SnGe6Si in P3m1, aluminum on the silicon site, 1/4 substitution by r2SCAN → lattice constant a 4.060 Å, lattice constant c 13.44 Å, mean distance from the doped site to its 4 nearest neighbours 2.465 Å, change in volume per atom 0.472 %
GeBi2Te4 in R-3m by LDA → hole mass (harmonic mean over directions) 0.050 m_e
Pt2GeSi(010) in Pmn2_1, film thickness 11.6 Å by PBE → work function 4.75 eV
Nb2O5 in Pmmn, (010) surface, 19.3 Å film by PBEsol → electron affinity 4.68 eV; vs experiment: Nb2O5 (phase not stated): electron affinity 4.25 eV
CdZn2O3 (cadmium zinc oxide) in P2_1 by r²SCAN+rVV10 → calculated widest gap near the Fermi level 0.600 eV, calculated gap between filled and empty levels 0.600 eV
Rb2AgBiBr6 (rubidium silver bismuth bromide) in P4/mmm by PBEsol → formation energy -1.16 eV/atom
zinc-blende InSb(110), film thickness 9.1 Å by LDA → electron affinity 4.07 eV; vs experiment: electron affinity 4.59 eV (single crystal, (110) face, photoelectric threshold minus gap)
AgCuI2 (silver copper iodide) in P2_1/m by PET-OMat-S+D3(BJ) (machine-learned potential) → formation energy -0.33 eV/atom
NiCoGeSi(110) in P4mm, film thickness 4.4 Å by PBE (remark: doubtful: it includes the strain energy of another functional's geometry) → surface energy 0.94 J/m2
Au2MgSiS4 in Pmn2_1, nanosheet, 1 monolayer by optB86b-vdW → calculated smallest direct gap 1.903 eV
Ru-Al compound Ru2Al3 in I4/mmm, neutral aluminum vacancy (next to 9 Al and 5 Ru), calculated in a cell of 45 atoms by PBE → density of states within about 0.4 eV of the Fermi level 0.384 states/eV per atom
Hg4STe3 in Pmm2, neutral interstitial hydrogen atom, relative to the pure elements, supercell of 32 atoms by PBE (remark: doubtful: it includes the strain energy of another functional's geometry) → formation energy 0.82 eV
Pb4TeSSe2 in P4mm, (110) surface, 9.2 Å film by PET-MAD-S 1.6 (machine-learned potential) → surface energy 0.25 J/m2
AlGaSbAs(11-20) in R3m, film thickness 8.3 Å by PBEsol → electron affinity 4.17 eV
CdHgSeTe in Pmm2, neutral Te-on-Hg antisite, 32-atom cell by r2SCAN → net spin moment of the cell 2 μB, largest spin moment on one atom 0.623 μB
CuAu-ordered AlInAs2 in P-4m2, Ga substituting for In, 1 in 8 by LDA → calculated widest gap near the Fermi level 0.600 eV, calculated gap between filled and empty levels 0.600 eV